With ωB97X-D3(BJ), we obtain for gaseous CuCp2⁻ (singlet, rearranged, anion of: bis(cyclopentadienyl)copper) a minimum Cu-C distance of 2.131 Å. Calculations on gaseous CuCp(CO)⁺ (doublet, cation of: carbonyl(cyclopentadienyl)copper) with ωB97X-D3(BJ) yield a center-to-ligand d_min(Cu–C) of 1.907 Å, a max. central atom-ligand distance d(Cu-C) of 2.284 Å and a C–Cu–Cp(centroid) of 173 deg. With ωB97X-D3(BJ), we obtain for gaseous CuCp(PF3)⁻ (doublet, anion of: (cyclopentadienyl)(trifluorophosphine)copper) a center-to-ligand d_min(Cu–C) of 2.286 Å, a max. central atom-ligand distance d(Cu-C) of 2.306 Å, a Cu–P distance of 2.191 Å and a Cp(centroid)–Cu–P of 180 deg. Calculations on gaseous CuCp(NH3)⁺ (doublet, cation of: ammine(cyclopentadienyl)copper) with ωB97X-D3(BJ) yield a center-to-ligand d_min(Cu–C) of 2.182 Å, a max. central atom-ligand distance d(Cu-C) of 2.271 Å, a Cu–N distance of 1.977 Å and a Cp(centroid)–Cu–N of 164 deg. Calculations on gaseous CuCp(PMe3)⁺ (doublet, cation of: (cyclopentadienyl)(trimethylphosphine)copper) with ωB97X-D3(BJ) yield a center-to-ligand d_min(Cu–C) of 2.189 Å, a max. central atom-ligand distance d(Cu-C) of 2.271 Å, a Cu–P distance of 2.227 Å and a Cp(centroid)–Cu–P of 152 deg. Calculations on gaseous CuCp(OH2)⁺ (doublet, rearranged, cation of: aqua(cyclopentadienyl)copper) with ωB97X-D3(BJ) yield a minimum Cu-C distance of 2.083 Å and a Cu–O distance of 1.943 Å.